Computed values

CdAl$_{2}$ intermetallic (No. 71), (100) facet, 10.1 Å film by MACE-MPA-0 (machine-learned potential) => surface energy per unit area 0.59 J m⁻²
Mn2CeGe2 (I4/mmm), neutral cerium-site vacancy (VCe), 25-atom cell by DFT (PBEsol) => largest displacement magnitude among host-lattice atoms 0.065 Å